| Formula | Case | Method | Remark | Result |
|---|---|---|---|---|
| interface between hcp Re(0001) and fcc Ir(111) | bottom-to-top order, ≤0.7% strain, close-packed directions aligned | r2SCAN + Landauer transport | this method missed its lab check; an idealized interface | AR 0.844 fΩ m²; average electron reflection coefficient, incident from the bottom Re 55.0 %; mean electron reflection probability for incidence from the upper Ir 62.3 %; Landauer conductance per unit area 0.6944 ×10¹⁵ S/m² |
| the MnP-type PtSi(010) / 7 atomic planes of N-terminated rock-salt TiN(111) / MnP-type PtSi(010) junction | listed from the bottom up, matched at 3:13:3 surface cells, strained by up to 2.8%, each crystal's close-packed rows turned from the last one's by 1° then 1° | PBEsol + Landauer transport | the same calculation in r2SCAN missed its lab check on sharp joins of pure metals; an idealized interface; a lower structure may exist | AR 6.44 fΩ m²; mean reflection coefficient for electrons 73.5 %; Landauer conductance per unit area 0.1142 ×10¹⁵ S/m² |
| 83° asymmetrical (1 0 -1)//(-3 3 -2) boundary in C11b-structured WSi2 | - | PBEsol + Landauer transport | the same calculation in r2SCAN missed its lab check on pure metals' clean boundaries; sensitive to the cell, as the crystal has few channels | AR 29.0 fΩ m²; ⟨R⟩ for electrons impinging from the (1 0 -1) grain 82.1 %; ⟨R⟩ for electrons impinging from the (-3 3 -2) grain 80.6 %; Landauer conductance per unit area 0.02801 ×10¹⁵ S/m² |
| fcc Ir(111)/F/fcc Ir(111) junction with 12.1 F atoms per nm² | from the lower lead upward, close-packed rows aligned, the leads mutually twinned | r2SCAN + Landauer transport | this method missed its lab check on sharp joins of pure metals; an idealized interface | AR 1.24 fΩ m²; mean reflection coefficient for electrons 70.1 %; Landauer conductance per unit area 0.5673 ×10¹⁵ S/m² |
| fcc Rh(111)/Ti-terminated rocksalt TiN(111)/fcc Rh(111) heterostructure with a TiN thickness of 7 atomic planes | stack listed bottom to top, 9:7:9 surface unit cells, maximum strain 1.2%, twist between close-packed rows of successive crystals 19° then 19°, leads twinned | LAK + Landauer transport | the same calculation in r2SCAN missed its lab check on sharp joins of pure metals; an idealized interface | AR 1.63 fΩ m²; mean reflection coefficient for electrons 78.5 %; Landauer conductance per unit area 0.4813 ×10¹⁵ S/m² |
| the hcp Ru(0001) / 3 atomic planes of N-terminated rock-salt TiN(111) / hcp Ru(0001) junction | listed from the bottom up, matched at 9:7:9 surface cells, strained by up to 1.6%, each crystal's close-packed rows turned from the last one's by 19° then 19° | r2SCAN + Landauer transport | this method missed its lab check on sharp joins of pure metals; an idealized interface | AR 3.05 fΩ m²; mean reflection coefficient for electrons 83.9 %; Landauer conductance per unit area 0.2749 ×10¹⁵ S/m² |
| Σ17 (223)[1-10] symmetric tilt grain boundary in rock-salt TiC | - | LAK + Landauer transport | the same calculation in r2SCAN missed its lab check on pure metals' clean boundaries; a lower structure may exist | AR 11.1 fΩ m²; mean reflection coefficient for electrons 78.7 %; Landauer conductance per unit area 0.07120 ×10¹⁵ S/m² |
| the fcc Cu(111) / about 10 Å of melt-quenched Ta3SiN2 / fcc Cu(111) junction | mean of 3 small samples, listed from the bottom up, close-packed rows parallel, the two leads twinned | r2SCAN + Landauer transport | this method missed its lab check on sharp joins of pure metals; a learned potential made the glass | AR 2.63 fΩ m² |
| Σ53 (6-41)[11-2] symmetric tilt grain boundary in rock-salt TiN | - | r2SCAN + Landauer transport | this method missed its lab check on pure metals' clean boundaries; may not be converged | AR 0.994 fΩ m²; mean reflection coefficient for electrons 55.6 %; Landauer conductance per unit area 0.5591 ×10¹⁵ S/m² |
| the L12 Al3Sc(111) / 3.5 C atoms per nm² / L12 Al3Sc(111) junction | listed from the bottom up, close-packed rows parallel, the two leads aligned | LAK + Landauer transport | the same calculation in r2SCAN missed its lab check on sharp joins of pure metals; an idealized interface; a lower structure may exist | AR 1.14 fΩ m²; mean reflection coefficient for electrons 38.1 %; Landauer conductance per unit area 0.3340 ×10¹⁵ S/m² |
| Σ53 (6-41)[11-2] symmetric tilt grain boundary in bcc Ta | - | PBEsol + Landauer transport | the same calculation in r2SCAN missed its lab check; may depend on the cell's size | AR 1.04 fΩ m²; mean reflection coefficient for electrons 64.8 %; Landauer conductance per unit area 0.6244 ×10¹⁵ S/m² |
| fcc Ir(111) / 7 atomic planes of N-terminated WC-type TaN(0001) / fcc Ir(111) junction | stack listed bottom to top, 16:13:16 surface unit cells, maximum strain 1.8%, twist between close-packed rows of successive crystals 14° then 14°, leads twinned | r2SCAN + Landauer transport | this method missed its lab check on sharp joins of pure metals; an idealized interface | AR 12.4 fΩ m²; mean reflection coefficient for electrons 95.9 %; Landauer conductance per unit area 0.07738 ×10¹⁵ S/m² |
| 7.9 O atoms per nm² between two CsCl-type RuAl(110) crystals | written bottom/top, parallel close-packed rows | LDA + Landauer transport | the same calculation in r2SCAN missed its lab check on sharp joins of pure metals; an idealized interface; its magnetic state is unsure | AR 1.87 fΩ m²; mean reflection coefficient for electrons 71.9 %; Landauer conductance per unit area 0.3842 ×10¹⁵ S/m² |
| the bcc Mo(110) / 7.5 N atoms per nm² / CsCl-type NiAl(110) junction | listed from the bottom up, matched at 9:6 surface cells, strained by up to 2.5%, each crystal's close-packed rows turned from the last one's by 16° | LAK + Landauer transport | the same calculation in r2SCAN missed its lab check on sharp joins of pure metals; an idealized interface; a lower structure may exist | AR 1.63 fΩ m²; average electron reflection coefficient, incident from the bottom Mo 63.9 %; averaged electron reflection probability from the overlying NiAl side 63.1 %; Landauer conductance per unit area 0.3888 ×10¹⁵ S/m² |
| (11-26) symmetric tilt grain boundary about the [1-100] axis in hcp Ru | - | PBEsol + Landauer transport | the same calculation in r2SCAN missed its lab check | AR 0.578 fΩ m²; mean reflection coefficient for electrons 50.3 %; Landauer conductance per unit area 0.8703 ×10¹⁵ S/m² |
| Σ77 (645)[11-2] symmetric tilt grain boundary in bcc Mo | - | LAK + Landauer transport | the same calculation in r2SCAN missed its lab check | AR 0.830 fΩ m²; mean reflection coefficient for electrons 49.0 %; Landauer conductance per unit area 0.5905 ×10¹⁵ S/m² |
| (10-11) symmetric tilt grain boundary about the [1-210] axis in hcp Hf | - | PBEsol + Landauer transport | the same calculation in r2SCAN missed its lab check | AR 1.84 fΩ m²; mean reflection coefficient for electrons 49.7 %; Landauer conductance per unit area 0.2697 ×10¹⁵ S/m² |
| bcc Mo(110) / Al-terminated θ-CuAl2(110) junction | stacking from bottom to top, 11:4 coincidence cell, strain ≤ 2.6%, close-packed rows rotated by 13° from one crystal to the next | r2SCAN + Landauer transport | this method missed its lab check on sharp joins of pure metals; an idealized interface; may not be converged; a lower structure may exist | AR 2.20 fΩ m²; average electron reflection coefficient, incident from the bottom Mo 72.6 %; averaged electron reflection probability from the overlying CuAl2 side 64.1 %; Landauer conductance per unit area 0.3110 ×10¹⁵ S/m² |
| bcc Mo(110) / 3 atomic planes of O-terminated monoclinic MoO2(010) / bcc Mo(110) junction | layers given from bottom to top, coincidence supercell of 12:3:12 surface cells, strain ≤ 2.8%, close-packed directions rotated by 12° then 12° from one crystal to the next | r2SCAN + Landauer transport | this method missed its lab check on sharp joins of pure metals; an idealized interface; a layer is distorted or partly rebuilt; a lower structure may exist | AR 1.18 fΩ m²; mean reflection coefficient for electrons 58.1 %; Landauer conductance per unit area 0.4910 ×10¹⁵ S/m² |
| the fcc Ir(111) / 4 atomic planes of bcc Nb(110) / fcc Ir(111) junction | listed from the bottom up, matched at 6:5:6 surface cells, strained by up to 0.8%, each crystal's close-packed rows turned from the last one's by 19° then 19°, the two leads aligned | PBEsol + Landauer transport | the same calculation in r2SCAN missed its lab check on sharp joins of pure metals; an idealized interface | AR 1.41 fΩ m²; mean reflection coefficient for electrons 73.0 %; Landauer conductance per unit area 0.5183 ×10¹⁵ S/m² |
| Ta-terminated rock-salt TaN(111) / hcp Ru(0001) junction | stacking from bottom to top, 3:4 coincidence cell, strain ≤ 0.2%, close-packed rows rotated by 30° from one crystal to the next | PBEsol + SOC + Landauer transport | the same calculation in r2SCAN missed its lab check on sharp joins of pure metals; an idealized interface | AR 0.914 fΩ m²; average reflected fraction of electrons incident from the lower TaN crystal 58.7 %; mean electron reflection probability for incidence from the upper Ru 60.3 %; Landauer conductance per unit area 0.6513 ×10¹⁵ S/m² |
| bcc W(110) / 1 atomic plane of bcc Mo(110) / bcc W(110) junction | bottom-to-top order, ≤0.4% strain, close-packed directions aligned | r2SCAN + Landauer transport | this method missed its lab check on sharp joins of pure metals; an idealized interface | AR 0.0991 fΩ m²; mean reflection coefficient for electrons 7.42 %; Landauer conductance per unit area 0.7481 ×10¹⁵ S/m² |
| bcc-Ta(110)/hcp-Ru(0001) interface | minimum-energy structure of 3 small models, bottom layer first, surface-cell ratio 9:11, strain ≤ 0.1%, close-packed rows misoriented by 5°, random exchange of about 50 at.% between the two interface planes | LAK + Landauer transport | the same calculation in r2SCAN missed its lab check on sharp joins of pure metals; the mixing is imposed, and needn't be stable; may not be converged | AR 1.06 fΩ m²; average electron reflection coefficient, incident from the bottom Ta 63.1 %; mean electron reflection probability for incidence from the upper Ru 64.5 %; Landauer conductance per unit area 0.6010 ×10¹⁵ S/m² |
| Mo(110)/TiN/Mo(110) heterostructure with bcc Mo and a melt-and-quench TiN layer of about 10 Å | mean over 3 small models, layers listed bottom up, close-packed rows aligned | r2SCAN + Landauer transport | this method missed its lab check on sharp joins of pure metals; a learned potential made the glass; the film has reacted with the leads | AR 3.99 fΩ m² |